Calculated properties

DFT (LDA) run on RuRh [C2/m] finished: near-Fermi-level density of states (DOS, window half-width ≈ 0.2 eV) = 1.175 states/eV per atom, average v_F = 5.013 10⁵ m/s